DFT results

When Pb2HfNbO6 (#160) is calculated with SOGGA, the volume is 13.5 Å³ per atom. When Ga4As2BiP (#82) (+0.8% biaxial strain parallel to (110)) is calculated with r²SCAN, the volume is 24.4 Å³ per atom. When HgAlPSe (#160) is calculated with r²SCAN, the volume is 24.1 Å³ per atom. When MgH2CdO2Cl2 (#156) is calculated with GGA-PBEsol, the volume is 13.8 Å³ per atom.